Calculated properties

HSE06-D3(BJ)//r2SCAN+rVV10 run on α-cristobalite SiO2(101) with 4.9 single silanols per nm², reaction O-SbBr2* + H2O → O-SbBr(OH)* + HBr (co-reactant's ligand exchange; following O-H* + SbBr3 → O-SbBr2* + HBr; the grafted Sb is bonded to one O of the surface), 1.63 nm² cell (remark: not checked against measurements) finished: pre-reaction adsorption energy, negative when bound = -0.70 eV, net reaction energy including product desorption, from separated reactants to separated products = 0.62 eV, reaction energy from separated reactants to adsorbed products, before desorption = 0.25 eV, E_des (product) = 0.38 eV